Computed values

[PBEsol+D3] tetragonal ClCsK2O [P4/mbm]: calculated Eg = 0.7 eV
[PBEsol+DMFT] FeMnSe3 [P21/m]: calculated Eg = 0.0 eV
[MS-B86bl] orthorhombic In3Rh4Sc [Pmmm]: calculated Eg = 0.0 eV
[DFT (LDA)] HfTiSe2Te2 [P-3m1]: calculated Eg = 0.0 eV
[rMS-RPBEl] rhombohedral Ni2Se3 [R-3]: calculated Eg = 0.0 eV
[DFT-PBEsol] hexagonal PtSiZn2 [P6_3/mmc]: calculated Eg = 0.0 eV
[GW (G0W0@r2SCAN)] tetragonal Ag3K2LiO8V2 [P-4], -2% isotropic strain within the (001) plane: calculated Eg = 3.4 eV
[DFT-HSE06] orthorhombic Ag6Al5Ta [Cmmm], in the TaRu6Al5 lattice: calculated Eg = 0.0 eV
[DFT-HSE06] Ta2Ir5Co [Amm2], +1% biaxial strain in the (001) plane: calculated Eg = 0.0 eV
[AM05] NiIn2AlO6 [R3]: calculated Eg = 0.0 eV
[optB86b-vdW] tetragonal Au4MnNb5 [P4/mmm]: calculated Eg = 0.0 eV
[MS-PBEl] monoclinic Cr5NiTe8 [P2/m]: calculated Eg = 0.0 eV